Computed values

| crystal | space group | system | method | result |
|---|---|---|---|---|
| Ge2Sb2Te3 | R-3m | - | rev-vdW-DF2 | total magnetic moment per atom 0.00 μB per atom |
| Ti2B2C | P63/mmc | - | PBEsol | volume per atom 9.0 Å³/atom |
| Heusler Ru2TiSn | Fm-3m | - | r2SCAN+rVV10 | total magnetic moment per atom 0.00 μB per atom |
| Mo-Ru-Al compound Mo5Ru3Al2 | P4/mmm | - | r²SCAN | minimum plasma energy ħω_p over all directions 2.68 eV; maximum plasma frequency over all directions 4.94 eV; intraband plasma frequency for a-axis polarisation 4.94 eV; unscreened plasma frequency along b 4.94 eV; unscreened plasma frequency along c 2.68 eV; vF (rms) 5.14 10⁵ m/s |
| BiMo3Te3 (bismuth molybdenum telluride) | Imma | (102) slab | r2SCAN+rVV10 | surface energy γ 0.28 J m⁻² |
| ordered In0.5Ga0.5Te | R3m | temperature: 600, bands: hse06, carriers: electrons, doping: 19 | strained cells' stresses (r2SCAN+rVV10) | P-wave modulus M as provided to AMSET 44 GPa |
| MoNCl | Pmmn | - | r2SCAN, from the Fermi surface | ⟨ħω_p⟩ 3.74 eV |
| Zn3NiTi2O9 | P3c1 | - | r²SCAN | ion-clamped dielectric constant 8.20; lowest Γ-point optical vibrational wavenumber 73 cm^-1; max. Gamma-point phonon frequency (incl. LO/TO splitting) 790 cm^-1 |
| Li-Ni-Ir-Zn compound Li3NiIr5Zn | Amm2 | (101) slab, spin-restricted | r²SCAN | surface energy γ 1.65 J m⁻² |
| Ru2HfSi (ruthenium hafnium silicide) | Fm-3m | temperature: 900, bands: hse06, carriers: electrons, doping: 19 | r2SCAN's bands fitted to HSE06's (with spin-orbit coupling) | Eg used (HSE06+SOC) 0.80 eV |
| FeSn2GeS4 | P1 | - | HSE06 | calculated minimum direct energy gap 2.42 eV |
| AlSi4C4N | R3m | - | r²SCAN | ΔHf -0.54 eV atom⁻¹ |